Computed values

Calculations on the reaction GeH4(g) + H* → GeH3* + H2(g) (exchange with a surface group; the molecule's Ge atom gives one of its own H atoms to the leaving group, and takes the surface's) at a surface N atom on H-covered AlN(000-1) (H on three top atoms in four, 1.00 nm² cell) with HSE06-D3(BJ)//r²SCAN+rVV10 (remark: its k-points omit Γ, so the gap may be too wide) yield a calculated gap of the thin slab with its surface states (before the step) of 4.11 eV, a highest occupied level of the slab (before the step, relative to vacuum) of -4.78 eV, a lowest unoccupied level of the slab (before the step, relative to vacuum) of -0.67 eV, a calculated gap of the thin slab with its surface states (after the step, with any gaseous product gone) of 4.19 eV, a highest occupied level of the slab (after the step, with any gaseous product gone, relative to vacuum) of -4.95 eV and a lowest unoccupied level of the slab (after the step, with any gaseous product gone, relative to vacuum) of -0.77 eV.